First-principles data

Q: What does the study of adsorption in BEEF-vdW (on RPBE's structures) give for a Mo₂RuB₂(221) slab [Pnnm]?
A: The standard deviation of the hydrogen adsorption energy over the BEEF-vdW ensemble is 0.06 eV.

Q: What does the study of adsorption in BEEF-vdW (on RPBE's structures) give for the (130) surface of Mo3NiB3 [Cmcm]?
A: The standard deviation of the hydrogen adsorption energy over the BEEF-vdW ensemble is 0.07 eV, the BEEF-vdW ensemble spread in ΔE_ads(CO) is 0.18 eV and the σ_BEEF-vdW(ΔE_ads(H) − ΔE_ads(CO)) is 0.15 eV.

Q: What does the study of adsorption in BEEF-vdW (on RPBE's structures) give for the (001) surface of ZrPd7As2 [I4/mmm]?
A: The standard deviation of the hydrogen adsorption energy over the BEEF-vdW ensemble is 0.11 eV, the BEEF-vdW ensemble spread in ΔE_ads(CO) is 0.18 eV and the σ_BEEF-vdW(ΔE_ads(H) − ΔE_ads(CO)) is 0.13 eV.

Q: What does the study of adsorption in BEEF-vdW (on RPBE's structures) give for a CsPd₄Bi₁₂(100) slab [Im3̄]?
A: The standard deviation of the hydrogen adsorption energy over the BEEF-vdW ensemble is 0.07 eV, the BEEF-vdW ensemble spread in ΔE_ads(CO) is 0.11 eV and the σ_BEEF-vdW(ΔE_ads(H) − ΔE_ads(CO)) is 0.08 eV.

Q: What does the study of adsorption in BEEF-vdW (on RPBE's structures) give for a TaRuB(311) slab [Pmma]?
A: The standard deviation of the hydrogen adsorption energy over the BEEF-vdW ensemble is 0.07 eV.

Task: estimate the the study of adsorption in BEEF-vdW (on RPBE's structures) result for a CoPt₈(301) slab [I4/mmm].
Answer: standard deviation of the hydrogen adsorption energy over the BEEF-vdW ensemble 0.07 eV, standard deviation of the sulfur adsorption energy over the BEEF-vdW ensemble 0.24 eV and σ_BEEF-vdW(ΔE_ads(H) − ΔE_ads(S)) 0.21 eV

Q: What does the study of adsorption in BEEF-vdW (on RPBE's structures) give for an AlB2-type hafnium diboride(101̄1) slab [P6/mmm]?
A: The standard deviation of the hydrogen adsorption energy over the BEEF-vdW ensemble is 0.07 eV.

Task: estimate the the study of adsorption in BEEF-vdW (on RPBE's structures) result for a La₂Pd₂Ga(001) slab [P4/mbm] (slab: large).
Answer: standard deviation of the hydrogen adsorption energy over the BEEF-vdW ensemble 0.17 eV, BEEF-vdW ensemble spread in ΔE_ads(CO) 0.36 eV and σ_BEEF-vdW(ΔE_ads(H) − ΔE_ads(CO)) 0.26 eV

Task: estimate the the study of adsorption in BEEF-vdW (on RPBE's structures) result for a Co₅Al₄Ge(001) slab [P4/mmm].
Answer: standard deviation of the hydrogen adsorption energy over the BEEF-vdW ensemble 0.07 eV, BEEF-vdW ensemble spread in ΔE_ads(CO) 0.16 eV and σ_BEEF-vdW(ΔE_ads(H) − ΔE_ads(CO)) 0.12 eV

Task: estimate the the study of adsorption in BEEF-vdW (on RPBE's structures) result for a Mn₃Fe(110) slab [Pmmm].
Answer: standard deviation of the hydrogen adsorption energy over the BEEF-vdW ensemble 0.08 eV, standard deviation of the nitrogen adsorption energy over the BEEF-vdW ensemble 0.34 eV and σ_BEEF-vdW(ΔE_ads(H) − ΔE_ads(N)) 0.28 eV

Q: What does the study of adsorption in BEEF-vdW (on RPBE's structures) give for a dimagnesium plumbide(100) slab [Pnma] (slab: large)?
A: The standard deviation of the hydrogen adsorption energy over the BEEF-vdW ensemble is 0.13 eV.

Task: estimate the the study of adsorption in BEEF-vdW (on RPBE's structures) result for an IrPt(0001) slab [R3̄m] (slab: large).
Answer: standard deviation of the hydrogen adsorption energy over the BEEF-vdW ensemble 0.09 eV, standard deviation of the oxygen adsorption energy over the BEEF-vdW ensemble 0.18 eV and σ_BEEF-vdW(ΔE_ads(H) − ΔE_ads(O)) 0.13 eV

Q: What does the study of adsorption in BEEF-vdW (on RPBE's structures) give for a ScCuIn₂(010) slab [Cmcm] (slab: large)?
A: The standard deviation of the hydrogen adsorption energy over the BEEF-vdW ensemble is 0.17 eV, the standard deviation of the sulfur adsorption energy over the BEEF-vdW ensemble is 0.19 eV and the σ_BEEF-vdW(ΔE_ads(H) − ΔE_ads(S)) is 0.20 eV.

Task: estimate the the study of adsorption in BEEF-vdW (on RPBE's structures) result for a ScIr₇(111) slab [Fm3̄m].
Answer: standard deviation of the hydrogen adsorption energy over the BEEF-vdW ensemble 0.10 eV, BEEF-vdW ensemble spread in ΔE_ads(CH₃) 0.12 eV and σ_BEEF-vdW(ΔE_ads(H) − ΔE_ads(CH₃)) 0.08 eV

Q: What does the study of adsorption in BEEF-vdW (on RPBE's structures) give for a ZrTe₄(110) slab [P4/mcc]?
A: The standard deviation of the hydrogen adsorption energy over the BEEF-vdW ensemble is 0.10 eV, the standard deviation of the sulfur adsorption energy over the BEEF-vdW ensemble is 0.11 eV and the σ_BEEF-vdW(ΔE_ads(H) − ΔE_ads(S)) is 0.13 eV.

Q: What does the study of adsorption in BEEF-vdW (on RPBE's structures) give for the (001) surface of Zr3B4 [Immm]?
A: The standard deviation of the hydrogen adsorption energy over the BEEF-vdW ensemble is 0.10 eV, the BEEF-vdW ensemble spread in ΔE_ads(OH) is 0.24 eV and the σ_BEEF-vdW(ΔE_ads(H) − ΔE_ads(OH)) is 0.15 eV.

Task: estimate the the study of adsorption in BEEF-vdW (on RPBE's structures) result for the (130) surface of ZrIrCu [Cmcm].
Answer: standard deviation of the hydrogen adsorption energy over the BEEF-vdW ensemble 0.09 eV